DFT results

Within DFT-PBE, CdHgTe3Zn in No. 156 is found to have a formation energy per atom of -0.35 eV atom⁻¹.

Within PET-OMat-S (machine-learned potential), MoO6W in No. 99 (under biaxial strain of +1.2% in the (001) plane) is found to have an energy relative to the unstrained structure of 5.352 meV atom⁻¹ and a direction-averaged in-plane stress σip (positive for tension) of 4.976 GPa.

Within DFT-PBEsol, A15 PbV3 in No. 223 is found to have a N(E) within ~0.2 eV of EF of 1.404 states/eV per atom.

Within PBE+D3(BJ), AuBiSSe in R3m is found to have a mean nearest-neighbor separation of 2.633 angstrom and a mean distance d_avg of the 7 nearest atoms from the Bi site of 3.095 angstrom.

Within DFT-r2SCAN, Ru2TaSn in Fm-3m (remark: doubtful: the cell is unstable against strain in DFT) is found to have an elastic stiffness coefficient c11 of 162.4 GPa, an elastic stiffness coefficient c12 of 280.7 GPa and an elastic stiffness coefficient c44 of 71.97 GPa.

Ge3Sn in No. 160 (-1% axial strain in the [11-20] direction) was studied in DFT (LDA), where its volume per atom equals 24.4 Å3/atom.

Li8SiO6 in P63cm was studied in PBE+D3(BJ), where its theoretical minimum vertical band gap equals 4.690 eV.

TiW in Pm-3m (-1% biaxial strain in the (001) plane) was studied in PET-OMAD-S (machine-learned potential), where its volume per atom equals 15.4 Å3/atom.

AlGaAsP in Pmm2 was studied in GFN1-xTB (tight binding), where its volume per atom equals 22.2 Å3/atom.

AlLa2O6Ru in No. 225 was studied in LAK, where its theoretical E_gap equals 0.00 eV.

MoN2Zr in No. 187 (+3% (0001) biaxial strain, out-of-plane dimension fixed) was studied in DFT-PBEsol, where its N(E) within ~0.2 eV of EF equals 0.260 states/eV per atom, its mean magnitude of the group velocity on the Fermi surface equals 2.210 10⁵ m/s, its energy relative to the unstrained structure equals 38.50 meV atom⁻¹ and its direction-averaged in-plane stress σip (positive for tension) equals 18.23 GPa.

NaCl-type strontium selenide (+2.4% strain along [001], no Poisson relaxation) was studied in revPBE (remark: doubtful), where its conduction-band effective mass equals 0.40 m₀.